InCu₃O₂ in Cmce, #64, (110) facet, t_film = 11.4 Å
functional: HISS
remark: doubtful: it includes the strain energy of another functional's geometry
surface energy γ: 0.56 J/m²

NbVMo2 in Fm-3m, (110) surface, 6.6 Å film
functional: HISS+SOC
remark: doubtful: it includes the strain energy of another functional's geometry
surface energy γ: 3.18 J/m²

SrCu₂As₂ in P4/nmm, #129, (100) facet, t_film = 6.4 Å
functional: HSE12s
remark: doubtful: it includes the strain energy of another functional's geometry
surface energy γ: 0.77 J/m²

KNi₂Sb₂P₂ in Immm, #71, (100) facet, t_film = 12.6 Å
functional: LDA
remark: doubtful: it includes the strain energy of another functional's geometry
surface energy γ: 0.95 J/m²